Y3BiO6 (space group Ia-3) was studied in r²SCAN, where its total (electronic + ionic) dielectric constant equals 22.6.

Within r²SCAN with independent particles and HSE06's gap, where absorption reaches 1 per μm, LiSr2NCl2 (space group P-3m1) is found to have a threshold energy hν for an absorption coefficient of 1 per micron of 3.23 eV.

Within PBEsol, LaY3 (space group Cmcm) is found to have an average volume per atom of 32.2 Å³/atom.

Within r²SCAN+rVV10, TaO2(ClO2) (space group P2) is found to have a calculated Eg (direct) of 2.47 eV.